DFT results

Calculations on the cleavage of the Si–Si bond in the Si cluster model Si(SiH3)2(OH)-SiH3 by aqueous F⁻ (with 6 extra explicit water molecules and 1 M etchant, via an associative route) with LC-ωPBE-D3(BJ)/SMD//B3LYP-D4 (remark: this method missed its lab check; rough, as its top isn't a saddle) yield a free energy of activation ΔG_act (25 °C, max. rise from reactants or any prior minimum) of 82.7 kJ/mol and a log10 of the Eyring rate constant per bond (s⁻¹) at 25 °C and 1 M etchant of -1.7.